ωB97M-V//r²SCAN+rVV10 gives 2,4-dimethyl-1,3-pentadiene adsorbed on α-cristobalite SiO2(101) with 4.9 single silanols per nm² (molecular adsorption, coverage 0.61 nm⁻²) (remark: the same calculation in r2SCAN+rVV10 missed its lab check) an adsorption energy (negative if bound) of -0.69 eV.

HSE06 on r²SCAN geometries gives an O atom (bonded to 3 In and 1 Zn at 2.04 to 2.43 Å) in amorphous 2:2:1 indium-gallium-zinc oxide (quenched, defect-free, sample ID 6) (remark: such values missed their lab check; a learned potential made the glass) a quadrupole coupling C_Q of ¹⁷O of 4.04 MHz.

LAK on r²SCAN geometries gives a Ga atom (bonded to 4 O; 3.95 Å from the defect) at an O vacancy holding two H (charge 0; as two H on metals; the missing O was bonded to 1 In, 1 Ga and 1 Zn; nearest metals Ga at 2.0 Å, Zn at 2.2 Å, In at 2.2 Å, Ga at 3.0 Å and Zn at 3.7 Å) in low-density amorphous structure of InGaZnO4 at 4.75 grams per cubic centimetre (remark: such values missed their lab check; a learned potential made the glass; the sign means little, as η is near 1) a quadrupole coupling C_Q of ⁷¹Ga of 9.0 MHz.

rev-vdW-DF2//r²SCAN+rVV10 gives MoO2Cl2 adsorbed on a full inhibitor layer of ethanol (bound by EtOH + OH* → C2H5O* + H2O; 5.9 per nm²) on amorphous HfO2 with 6.7 OH/nm² (1.19 nm² of surface per supercell) (remark: not checked against measurements; one patch of a glass that a learned potential made) a molecular adsorption energy (negative if bound) of -0.46 eV.

PBEsol ΔSCF on r²SCAN geometries predicts that the (As_Ge + N_O) complex in rutile GeO2 (P4_2/mnm) (charge 0, atom: N with 1 As at 1.78 Å and 2 Ge at 1.85 to 1.86 Å, part of the defect) (remark: such values missed their lab check) has a core-level N 1s binding-energy shift (relative to N on O's site at charge -1) of 0.92 eV.

RPBE ΔSCF on r²SCAN+rVV10 geometries predicts that an O atom (bonded to 3 W of the surface) of reacted MoOCl4 (split into Cl2Mo (on W), O (on W) and 2 × Cl (on W)) on pristine W(110) (areal coverage of 0.88 per square nanometer) (remark: not checked against measurements; other products may be lower) has a core-level O 1s binding-energy shift (relative to O bonded to Mo in gaseous MoOCl4, after adding the adsorbate-free surface's work function) of -3.63 eV.

r²SCAN+rVV10 predicts that an I atom (bonded to Si, and to Al of the surface) of intact adsorbed SiH2I2 on clean α-Al2O3(0001) surface (areal coverage of 0.73 per square nanometer) (remark: at best metastable, as a reacted form is lower) has a bond length I-Si of 2.62 Å, a bond length I-Al (to the surface) of 2.90 Å and a height above the adsorbate-free surface's top heavy atom of 2.8 Å.

ωB97X-D3(BJ) gives gaseous ZnMe(GeH3)⁺ (doublet, cation of: (germyl)(methyl)zinc) a zero-point energy of 1.570 eV.

rev-vdW-DF2 gives the reaction H2O* + Cl* → HCl* + OH* on Al/Rh-terminated RhAl(110) (remark: not checked against measurements) a reaction energy (each species adsorbed separately) of 0.87 eV.

RPBE-D3//r²SCAN+rVV10 gives NMe3 adsorbed on a free monolayer of MoS2 (molecular adsorption, coverage 0.72 nm⁻²) (remark: not checked against measurements) an adsorption energy (negative if bound) of -0.48 eV.

rev-vdW-DF2 gives the sublimation Cd2(S2CNEt2)4(s) → Cd2(S2CNEt2)4(g) (molecular crystal, SG P21/c, 2 f.u./primitive cell) (remark: this method missed its lab check on differences between like compounds) a change in zero-point energy on sublimation of -5.5 kJ/mol.

optB88-vdW//rev-vdW-DF2 gives the reaction Ru(C2H5)* + O* → Ru(C2H4)* + OH* on the Ru(0001) surface (remark: this method puts whole depositions too far uphill) a reaction energy (each species adsorbed separately) of 0.51 eV.

PBEsol gives tetragonal TaPd (P4/nmm) (structure optimized with r2SCAN) a ballistic conductance per area (across the (001) plane) of 0.476 ×10¹⁵ S/m², a ballistic conductance per area (across the (100) plane) of 0.739 ×10¹⁵ S/m², a ballistic conductance per area (across the (110) plane) of 0.688 ×10¹⁵ S/m², a ballistic conductance per area (across the (101) plane) of 0.683 ×10¹⁵ S/m² and a ballistic conductance per area (across the (111) plane) of 0.672 ×10¹⁵ S/m².

transition-state theory on HSE06-D3(BJ)//r²SCAN+rVV10 predicts that TiI4 adsorbed on amorphous Si3N4, surface groups: 4.3 NH2/nm² + 4.3 NH/nm² (1.16 nm² of surface per supercell) (remark: not checked against measurements; one patch of a glass that a learned potential made; the slab has a lower form) has a Arrhenius activation energy of molecular desorption (250 °C) of 1.74 eV, a log10 of the rate constant of molecular desorption in s⁻¹ (150 °C) of -2.8, a log10 of the rate constant of molecular desorption in s⁻¹ (250 °C) of 1.1, a log10 of the rate constant of molecular desorption in s⁻¹ (350 °C) of 3.8 and a log10 of the rate constant of molecular desorption in s⁻¹ (450 °C) of 5.7.

PBEsol + Landauer transport predicts that the asymmetric 64° grain boundary (-2 1 -15)/(6 -3 5) in D022 Al3Ti (remark: the same calculation in r2SCAN missed its lab check on pure metals' clean boundaries; a form of nearly equal energy has another resistance) has a specific resistance of 2.87 fΩ m², a mean electron reflection probability (incident from the (-2 1 -15) grain) of 58.9 %, a mean electron reflection probability (incident from the (6 -3 5) grain) of 60.3 % and a Landauer conductance per area of 0.2076 ×10¹⁵ S/m².

RPBE+D4 gives H at the coincidence interface of Ir(111) with two sheets of graphene (a single solute atom per 0.83 nm², 13:16 in-plane cell ratio, misoriented by 13.9°, graphene strained -0.5%/-0.5%) (remark: the same calculation in r2SCAN missed its lab check; an idealized interface, with no sites tried inside the graphene) a Rice-Wang change in the work of separation per solute atom (negative if embrittling) (solute on the Ir fracture surface) of -0.16 eV.